Simulation summary

formula; case; theory; remark; Ir 4f7/2 XPS peak position on a Fermi-referenced binding-energy scale calibrated with one measured line [eV]; ΔBE(Ir 4f7/2) vs. the substrate peak [eV]; initial-state part of BE(Ir 4f7/2) − BE(substrate Ir 4f7/2) [eV]; final-state component of the Ir 4f7/2 CLS (referenced to the substrate line) [eV]
Ir(111) with one fcc-bound O atom per four top-layer Ir atoms (2×2 periodicity); "surface Ir atom (bonded to 9 Ir, and to Cl of the adsorbate; 1.2 Å below the adsorbate-free surface's top heavy atom) beside intact adsorbed HCl, coverage = 0.98/nm2"; r²SCAN ΔSCF on r²SCAN+rVV10 geometries; at best metastable, as a reacted form is lower; 60.34; -0.47; -0.49; 0.02